DFT results

Calculations on the band of the antisymmetric C-H stretch of CH3 bonded to N (the higher in wavenumber of 2 such; one mode per cell) at the reacting site after the step (O)2Hf(NEtMe)2* + H2O → (O)2Hf(NEtMe)(OH)* + HNEtMe (earlier: Hf(NEtMe)4 binds at O-H and loses NEtMe as HNEtMe, then the grafted group loses NEtMe as HNEtMe to another O-H) on SiO2 (amorphous, surface OH: 4.1 nm⁻²) (simulation cell of 1.5 nm²) with rev-vdW-DF2 (remark: not checked against measurements; one small patch, and a learned potential made the glass; the product may have lower forms) yield an out-of-plane IR intensity per cell of 0.1 km/mol.
With DFT (PBEsol), we obtain for the band of the skeletal bend at Si bonded to C, N and two O (mixed with the Si-C stretch of C bonded to two C and Si; the highest in wavenumber of 3 such; one mode per cell) at the reacting site after the step N-H* + SiPh(OMe)3 → N-SiPh(OMe)2* + MeOH on (0001) surface of β-Si3N4 bearing 6.0 NH2 and 6.0 NH per square nanometer (simulation cell of 1.5 nm²) (remark: not checked against measurements; the product may have lower forms) an out-of-plane IR intensity per cell of 1.7 km/mol.
With r2SCAN+rVV10, we obtain for the band of the symmetric Si-O stretch of O bonded to Ga and Si (mixed with the Ga-O stretch of O bonded to Ga and Si; one mode per cell) at the reacting site after the step O-H* + O-Si(SiCl3)Cl2* → (O)2Si(SiCl3)Cl* + HCl (earlier: Si2Cl6 binds at O-H and loses Cl as HCl; SiCl3 = trichlorosilyl) on amorphous InGaZnO4 with 6.9 OH per nm² (1.2 nm² cell) (remark: not checked against measurements; one small patch, and a learned potential made the glass; the product may have lower forms) an out-of-plane IR intensity per cell of 52 km/mol.
With r2SCAN+rVV10, we obtain for the band of the rock of CH2 bonded to C and two Ru (the 3rd highest in wavenumber of 3 such; one mode per cell) at the reacting site after the step Et* → CH2=CH2* + H* (earlier: Et is adsorbed alone) on pristine Ru(0001) slab (simulation cell of 1.0 nm²) (remark: not checked against measurements; the product may have lower forms) an out-of-plane IR intensity per cell of 2.0 km/mol.